Task: estimate the r²SCAN+rVV10 result for Sn$_2$RuTe$_2$ in P2$_1$, monoclinic (elements: metals).
Answer: energy of the cheapest swap of two unlike atoms 0.94 eV

Task: estimate the r2SCAN result for HgW$_2$Se$_2$S$_2$ in Pm, monoclinic.
Answer: energy of the cheapest swap of two unlike atoms 8.33 eV

Task: estimate the r2SCAN result for PbBiVO5 in P-1 (elements: metals).
Answer: energy of the cheapest swap of two unlike atoms 0.12 eV

Q: What does r2SCAN give for WSi$_2$P$_4$ in P2$_1$/m, monoclinic?
A: The energy of the cheapest swap of two unlike atoms is 4.19 eV.

Q: What does r2SCAN give for ZnWN2 in P63/mmc?
A: The energy of the cheapest swap of two unlike atoms is 6.43 eV.

Q: What does r2SCAN give for Sc$_4$InSe$_6$ in Cmcm, orthorhombic?
A: The energy of the cheapest swap of two unlike atoms is 0.84 eV.

Task: estimate the r2SCAN result for Na$_2$IrN in P$\bar{3}$m1, trigonal (elements: metals).
Answer: energy of the cheapest swap of two unlike atoms 4.15 eV

Q: What does r2SCAN give for BaPdSnS$_4$ in I4/mcm, tetragonal (elements: metals)?
A: The energy of the cheapest swap of two unlike atoms is 2.48 eV.

Q: What does r2SCAN give for Cu$_2$MnN$_2$ in R$\bar{3}$m, rhombohedral (elements: metals)?
A: The energy of the cheapest swap of two unlike atoms is 2.93 eV.

Q: What does r²SCAN+U give for Cr$_2$Ti$_2$O$_7$ in Pc, monoclinic?
A: The energy of the cheapest swap of two unlike atoms is -0.06 eV.

Q: What does HSE06 give for ilmenite-type magnesium metagermanate in R$\bar{3}$, rhombohedral (elements: metals)?
A: The energy of the cheapest swap of two unlike atoms is 1.97 eV.

Task: estimate the r2SCAN result for HfFe6Si6 in Immm (elements: metals).
Answer: energy of the cheapest swap of two unlike atoms 1.71 eV

Task: estimate the r2SCAN result for ZrNiIr in P6$_3$/mmc, hexagonal.
Answer: energy of the cheapest swap of two unlike atoms 1.20 eV

Q: What does r2SCAN give for Hf$_6$InN in R$\bar{3}$, rhombohedral?
A: The energy of the cheapest swap of two unlike atoms is 1.48 eV.

Task: estimate the r2SCAN result for Cd$_4$TeSe$_3$ in I$\bar{4}$2m, tetragonal (elements: metals).
Answer: energy of the cheapest swap of two unlike atoms 3.87 eV

Task: estimate the r2SCAN result for RaAg2SnS4 in Ama2 (remark: another defect is cheaper).
Answer: energy of the cheapest swap of two unlike atoms 2.36 eV

Q: What does r2SCAN give for Ag2SiTe3 in Cc (elements: metals) (remark: another defect is cheaper)?
A: The energy of the cheapest swap of two unlike atoms is 1.47 eV.

Task: estimate the r2SCAN result for L12 FePd3 in Pm-3m (elements: metals).
Answer: energy of the cheapest swap of two unlike atoms 0.27 eV

Q: What does r²SCAN+rVV10 give for CsAgHfSe$_2$S in Pnma, orthorhombic (remark: another defect is cheaper)?
A: The energy of the cheapest swap of two unlike atoms is 1.66 eV.

Task: estimate the r2SCAN result for ScCoGe in I4/mmm (remark: another defect is cheaper).
Answer: energy of the cheapest swap of two unlike atoms 2.64 eV

Q: What does r2SCAN give for Fe$_3$Pd$_8$ in C2/m, monoclinic?
A: The energy of the cheapest swap of two unlike atoms is 0.19 eV.

Task: estimate the r2SCAN result for IrSn$_4$ in P3$_1$21, trigonal (elements: metals).
Answer: energy of the cheapest swap of two unlike atoms 2.89 eV

Task: estimate the r2SCAN result for Co$_2$TiSi in P6$_3$/mmc, hexagonal.
Answer: energy of the cheapest swap of two unlike atoms 1.13 eV

Task: estimate the r2SCAN result for Sr$_2$AgReO$_6$ in P2$_1$/c, monoclinic (elements: metals).
Answer: energy of the cheapest swap of two unlike atoms 0.74 eV